First-principles data

According to AM05, VNb3O10 in P1 (remark: doubtful: it includes the strain energy of another functional's geometry) has a mixing enthalpy with respect to C2/c Nb2O5 and C2/c V2O5 of 10.99 meV per atom.